In2Al2P3As (P-4m2) (uniaxial [110] strain of +3%, laterally clamped) was studied in PET-MAD-S 1.6 (machine-learned potential) (remark: without LO-TO splitting), where its top optical phonon equals 409 cm-1.
rock-salt InN (-0.5% strain applied along the [111] axis) was studied in HSE06, where its calculated band gap equals 1.1 eV. Measurements on InN (phase not stated) find a band gap of 0.7 eV (298 K, low doping, approximate).
BaScAgTeSe2 (Cmc2_1) was studied in r2SCAN, where its mean distance from Te to its 3 nearest neighbours equals 2.917 Å.
Hf2RhZn (Fm-3m) was studied in r2SCAN (remark: doubtful), where its volume equals 18 Å³/atom.
Within BEEF-vdW, SrRhSi (P4/nmm) (keeping the SrCoSi lattice) is found to have a density of states within about 0.2 eV of the Fermi level of 0.485 states/eV per atom.
Within HSE03, Rb3YBr6 (R-3) is found to have a calculated smallest direct gap of 5.422 eV.
Y3Ru2Pt (P4/mmm) was studied in PBEsol, where its phonon-limited resistivity at 300 K equals 7 μΩ cm.
Within r2SCAN, MoSiGe (P3212) (at 3 GPa) is found to have a lowest optical phonon at the zone centre (negative if imaginary) of 156.1 cm⁻¹.
Within PBEsol+D3(BJ), Zn2Sb2O7 (C2/m) (remark: doubtful: it includes the strain energy of another functional's geometry) is found to have an energy of formation of -1.4 eV/atom.
ZnInGaTe2S2 (P1) was studied in TASK, where its calculated smallest direct gap equals 2.239 eV.
Within GFN1-xTB (tight binding), Al4NPAs2 (P-42m) (-2% equibiaxial strain in (001)) (remark: without LO-TO splitting) is found to have a top optical phonon of 418 cm-1.
alpha-cristobalite SiO2 (P41212) (+2% biaxial strain in the (100) plane) was studied in r²SCANh, where its calculated band gap equals 7.0 eV. Experimentally, unstrained SiO2 (amorphous, fused silica) has a band gap of 9.0 eV (298 K).
Al6P2AsSb3 (P3m1) was studied in mTASK, where its hole mass (harmonic mean over directions) equals 0.326 m_e.
PtCu6Zn (P4/mmm) was studied in PBEsol, where its lowest optical phonon at the zone centre (negative if imaginary) equals 98.05 cm⁻¹, its resistivity from phonons at 300 K (in the basal plane) equals 5.144 μΩ cm, its resistivity from phonons at 300 K (along c) equals 4.225 μΩ cm, its electron-phonon coupling constant λ equals 0.150 and its electrons' mean free path at 300 K equals 24.14 nm.
Within PET-MAD-S 1.6 (machine-learned potential), Ga2GeSe (I-42d) is found to have a bulk modulus of 61 GPa.
SbNS2Cl6 (Immm) was studied in LDA, where its calculated smallest direct gap equals 1.588 eV.